We ran r2SCAN meta-GGA on substitutional Cr on the Si site at the Si-core 90° Shockley partial in carborundum (SiC) (F-43m) (Burgers vector 1/6⟨112⟩, line along ⟨110⟩, glide plane (111), core structure: glide set, with the double-period reconstruction, one defect per 12.3 Å of line) and found that its distance from Cr to its nearest atom (at the core, charge +1) is 1.98 Å, its Löwdin charge of Cr (at the core, charge +1) is 0.97 e, its Hirshfeld moment of Cr (at the core, charge +1) is 2.75 μB, its distance of its best site from the core's centre (charge +1) is 0.6 Å and its excess Voronoi volume of its best site in the clean core (charge +1) is 10.9 %.